First-principles data

When an O atom (bonded to 1 In, 2 Ga and 1 Zn; 4.00 Å from the defect) at interstitial H (charge -1; as a hydroxyl; nearest metals Zn at 2.3 Å, Ga at 2.3 Å, Ga at 2.5 Å, Ga at 2.6 Å and Zn at 2.9 Å) in InGaZnO4 (amorphous) is calculated with HSE06 on r2SCAN geometries (remark: such values missed their lab check; a learned potential made the glass; it may ionize in a larger cell; metals trap two of the electrons, and in HSE06 such forms are almost never as stable as charge +1), the ¹⁷O C_Q is -4.06 MHz.